Computed values

| Compound | Symmetry | Method | Result |
|---|---|---|---|
| Ba₂Mg₄InGe₃ | P4̄m2 | r2SCAN | n(Ba 5p) per atom summed over filled states 6.0; Ba 5p-band center vs. E_F (occupied states) -13.64 eV; n(In 5s) per atom summed over filled states 1.6; In 5s-band center vs. E_F (occupied states) -5.15 eV; n(In 5p) per atom summed over filled states 2.8; In 5p-band center vs. E_F (occupied states) -1.92 eV |
| ordered TiGe₁.₅Si₀.₅ | C222₁ | r2SCAN | n(Si 3p) per atom summed over filled states 2.7; Si 3p-band center vs. E_F (occupied states) -3.78 eV |